{"formula": "Ba2GeTe2S2", "sg": "P2_1/m", "xc": "r²SCAN+rVV10", "average QTAIM atomic volume of Ba [Å^3]": 27.4, "average QTAIM atomic volume of Ge [Å^3]": 15.7, "average QTAIM atomic volume of Te [Å^3]": 46.4, "average QTAIM atomic volume of S [Å^3]": 29.8}